DFT results

| formula | case | functional | remark | ΔE_ads, reactive, from the gas phase (exothermic < 0) [eV] |
|---|---|---|---|---|
| 1,3-dimethylimidazol-2-ylidene adsorbed on α-cristobalite SiO2(101) with 4.9 single silanols per nm² | coverage 0.61 per nm², reacted: C5H9N2 (with H from the surface, unbound) | RPBE-D3//r2SCAN+rVV10 | the same calculation in r2SCAN+rVV10 missed its lab check | -1.74 |
| acetylacetone (enol) adsorbed on bare monoclinic HfO2(-111) | coverage 0.76 per nm², reacted: split into C5H7O2 (on Hf) and H (on O), 1 O-H bond opened | ωB97M-V//r2SCAN+rVV10 | other products may be lower | -3.06 |
| H2O2 at the mono-H-terminated Si(111) surface, one H per topmost Si | coverage 0.87 per nm², reacted: split into 2 × OH (on Si), 1 O-O bond opened | HSE06-D3//r2SCAN+rVV10 | not checked against measurements; other products may be lower | -4.14 |
| XeF2/a-Al2O3 with 7.2 surface OH groups per nm² | coverage 0.90 per nm², reacted: split into Xe (unbound) and 2 × F (on Al), 2 Xe-F bonds opened | r2SCAN+rVV10 | not checked against measurements; one small patch, and a learned potential made the glass; the surface is metastable, as it has a lower form; other products may be lower | -1.98 |